Task: estimate the binary-encounter-Bethe (BEB) theory on G0W0 levels//ωB97X-D3(BJ) result for gaseous Pb(OH)3 (name: trihydroxolead) (remark: not checked against measurements; too low, as an outer core shell is left out).
Answer: total ionization cross section at an incident electron energy of 70 eV 10.1 Å², total ionization cross section at an incident electron energy of 100 eV 10.1 Å², total ionization cross section at an incident electron energy of 200 eV 8.33 Å², total ionization cross section at an incident electron energy of 500 eV 5.05 Å² and total ionization cross section at an incident electron energy of 1000 eV 3.10 Å²